Computed values

| Crystal | System | Method | Remark | Result |
|---|---|---|---|---|
| bare anatase TiO2(101) | Al atom (bonded to O and 2 C, and to O of the surface) of intact adsorbed AlMe2(OiPr), coverage 0.86 per nm² | HSE06 ΔSCF on r2SCAN+rVV10 geometries | its lab check passed, but had no case like this; its calibration, in a metal, may not carry over | Al 2p3/2 binding energy (referenced to the vacuum level of the adsorbate-free surface, calibrated to one measured line) 78.39 eV |
| clean (111) surface of aluminum | surface Al atom (bonded to 8 Al, and to O of the adsorbate; level with the adsorbate-free surface's top heavy atom; one of 2 alike) beside the adsorbed product of the step OMe* → O* + CH3* (earlier: OMe is adsorbed alone), coverage = 0.91/nm2 | RPBE ΔSCF on r2SCAN+rVV10 geometries | its lab check passed, but had no case like this; the product may have lower forms | Al 2p3/2 BE (vs. EF, one-point calibration to experiment) 73.10 eV; XPS chemical shift of Al 2p3/2 from the substrate component 0.46 eV |
| amorphous Al2O3 with 7.2 OH per nm² | surface Al atom (bonded to 4 O, and to N of the adsorbate; 1.7 Å below the adsorbate-free surface's top heavy atom) beside intact adsorbed Mo(NtBu)2(NMe2)2, coverage 0.45 per nm² | PBEsol ΔSCF on r2SCAN+rVV10 geometries | its lab check passed, but had no case like this; one small patch, and a learned potential made the glass; the surface is metastable, as it has a lower form; its calibration, in a metal, may not carry over; at best metastable, as a reacted form is lower; a bond of the surface opens | Al 2p3/2 binding energy (referenced to the vacuum level of the adsorbate-free surface, calibrated to one measured line) 79.28 eV |
| clean AlN(10-10) | surface Al atom (bonded to 3 N, and to N of the adsorbate; 0.2 Å above the adsorbate-free surface's top heavy atom) beside the adsorbed product of the step SiH3(NiPr2) → SiH3* + NiPr2*, coverage = 1.08/nm2 | PBEsol ΔSCF on r2SCAN+rVV10 geometries | its lab check passed, but had no case like this; its calibration, in a metal, may not carry over; the product may have lower forms | Al 2p3/2 binding energy (referenced to the vacuum level of the adsorbate-free surface, calibrated to one measured line) 78.14 eV |
| hydroxylated β-Ga2O3(010) (5.8 terminal OH/nm², 5.8 bridging OH/nm²) | Al atom (in C2H6Al; bonded to 2 C, and to 3 O of the surface) of the adsorbed product of the step O-H* + AlMe3 → O-AlMe2* + CH4, coverage = 0.73/nm2 | PBEsol ΔSCF on r2SCAN+rVV10 geometries | its lab check passed, but had no case like this; its calibration, in a metal, may not carry over; the product may have lower forms | Al 2p3/2 binding energy (referenced to the vacuum level of the adsorbate-free surface, calibrated to one measured line) 77.51 eV |
| clean Cu2O(111) | Al atom (in C4H10AlO; bonded to O and C, and to 2 O of the surface) of reacted AlMe2(OiPr) (split into C4H10AlO (on Cu and O) and CH3 (on O)), coverage = 0.81/nm2 | PBEsol ΔSCF on r2SCAN+rVV10 geometries | its lab check passed, but had no case like this; another termination may be more stable; the surface is metastable, as it has a lower form; includes a rearrangement of the slab; its calibration, in a metal, may not carry over; other products may be lower | Al 2p3/2 binding energy (referenced to the vacuum level of the adsorbate-free surface, calibrated to one measured line) 78.34 eV |
| Cl/Si(100)-(2×1) (1 ML, one Cl per dimer atom) | Al atom (in AlCl2; bonded to 2 Cl, and to Cl of the surface) of reacted AlMeCl2 (split into AlCl3 (with Cl from the slab, with no bond to the surface) and CH3 (on Si)), coverage = 0.85/nm2 | HSE06 ΔSCF on r2SCAN+rVV10 geometries | its lab check passed, but had no case like this; its calibration, in a metal, may not carry over; other products may be lower | Al 2p3/2 binding energy (referenced to the vacuum level of the adsorbate-free surface, calibrated to one measured line) 81.13 eV |
| clean (0001) surface of cobalt | Al atom (bonded to 3 Cl, and to Co of the surface) of intact adsorbed AlCl3, coverage = 1.19/nm2 | r2SCAN ΔSCF on r2SCAN+rVV10 geometries | its lab check passed, but had no case like this; its calibration, in a metal, may not carry over; at best metastable, as a reacted form is lower | Al 2p3/2 BE (vs. EF, one-point calibration to experiment) 73.82 eV |
| clean RuAl(110) | surface Al atom (bonded to 6 Ru and 2 Al, and to Ru of the adsorbate; 0.1 Å below the adsorbate-free surface's top heavy atom; one of 2 alike) beside intact adsorbed RuCp2, coverage = 1.00/nm2 | RPBE ΔSCF on r2SCAN+rVV10 geometries | its lab check passed, but had no case like this; partly dissociated, with a bond stretched by over 18%; its calibration, in a metal, may not carry over; at best metastable, as a reacted form is lower | Al 2p3/2 BE (vs. EF, one-point calibration to experiment) 71.81 eV |
| hydroxylated bixbyite In2O3(111), with 3.4 bridging OH per nm² | Al atom (in AlCl2; bonded to 2 Cl, and to 2 O of the surface) of the adsorbed product of the step O-H* + AlCl3 → O-AlCl2* + HCl, coverage 0.56 per nm² | HSE06 ΔSCF on r2SCAN+rVV10 geometries | its lab check passed, but had no case like this; its calibration, in a metal, may not carry over; the product may have lower forms | Al 2p3/2 binding energy (referenced to the vacuum level of the adsorbate-free surface, calibrated to one measured line) 78.70 eV |
| α-quartz-type SiO2(10-10) with a vicinal silanol density of 7.6 per nm² | Al atom (in C2H6Al; bonded to 2 C, and to 2 O of the surface) of the adsorbed product of the step O-H* + AlMe3 → O-AlMe2* + CH4, coverage = 0.76/nm2 | HSE06 ΔSCF on r2SCAN+rVV10 geometries | its lab check passed, but had no case like this; its calibration, in a metal, may not carry over; the product may have lower forms | Al 2p3/2 binding energy (referenced to the vacuum level of the adsorbate-free surface, calibrated to one measured line) 78.85 eV |
| amorphous Ta2O5 surface with OH at an areal density of 4.7 nm⁻² | Al atom (in C4H10AlO; bonded to O and C, and to 2 O of the surface) of the adsorbed product of the step O-H* + AlMe2(OiPr) → O-AlMe(OiPr)* + CH4, coverage = 0.79/nm2 | HSE06 ΔSCF on r2SCAN+rVV10 geometries | its lab check passed, but had no case like this; one small patch, and a learned potential made the glass; the surface is metastable, as it has a lower form; its calibration, in a metal, may not carry over; the product may have lower forms | Al 2p3/2 binding energy (referenced to the vacuum level of the adsorbate-free surface, calibrated to one measured line) 78.20 eV |
| bare Ge(100), with buckled dimers (p(2×2)) | Al atom (in AlCl2; bonded to 2 Cl, and to 2 Ge of the surface) of the adsorbed product of the step AlCl3 → AlCl2* + Cl*, coverage 0.78 per nm² | HSE06 ΔSCF on r2SCAN+rVV10 geometries | its lab check passed, but had no case like this; its calibration, in a metal, may not carry over; the product may have lower forms | Al 2p3/2 binding energy (referenced to the vacuum level of the adsorbate-free surface, calibrated to one measured line) 78.28 eV |